Computed values

O vacancy with 2 Al in place of Hf and Zr beside it near the interface of orthorhombic Hf0.5Zr0.5O2(100) on amorphous SiO2, 0.3 Å into the orthorhombic Hf0.5Zr0.5O2 from interface 1
functional: HISS
remark: one site in one model; a metastable level in HSE06; the same calculation in HSE06 missed its lab check
Fermi energy, from the orthorhombic Hf₀.₅Zr₀.₅O₂ VBM, at which charge states +2 and +1 are equally stable: 2.48 eV
Fermi energy, from the orthorhombic Hf₀.₅Zr₀.₅O₂ VBM, at which charge states +1 and 0 are equally stable: 1.70 eV
Fermi energy, from the orthorhombic Hf₀.₅Zr₀.₅O₂ VBM, at which charge states -1 and -2 are equally stable: 4.16 eV